DFT (r2SCAN) gives In6NP4As [#146] (biaxially strained by +2% in the (0001) plane) a lowest q = 0 optical phonon frequency ν_opt (minus sign if imaginary) of 55.56 cm⁻¹.

DFT (PBEsol) predicts that MgSnTeO6 [#149] has an electron effective mass of 0.31 mₑ.

PBEsol+D3(BJ) gives GeAs [#12] an electronic DOS in a window of about ±0.4 eV centered on the Fermi energy of 0.075 states/eV per atom.

DFT (PBEsol) gives HfScZnGa [F-43m] an electronic DOS in a window of about ±0.2 eV centered on the Fermi energy of 0.440 states/eV per atom, a Fermi-surface average of vF of 3.188 10⁵ m/s, a G_Hill of 40.45 GPa, a Young's modulus (Voigt–Reuss–Hill average) of 107.5 GPa and a Hill-averaged Poisson ratio of 0.330.

hybrid DFT (HSE06) predicts that intermetallic LaAu2Sn2 [#11] has a formation energy per atom of -0.68 eV atom⁻¹.

BEEF-vdW gives KLuTe2 [R-3m] a mh* (harmonic average over directions) of 0.312 mₑ.

r²SCAN+D4 predicts that CsAcTeSe [#160] has a lowest q = 0 optical phonon frequency ν_opt (minus sign if imaginary) of 47.43 cm⁻¹, an orientationally averaged electronic relative permittivity εr,∞ of 4.808, a polarization-averaged long-wavelength refractive index of 2.193 and a Δn (ne − no) of -0.177.

DFT (PBEsol) predicts that VIr2Zn [P4/mmm] (+1% biaxial strain in the (001) plane) (remark: without LO-TO splitting) has a highest Γ-point phonon frequency of 296 cm⁻¹.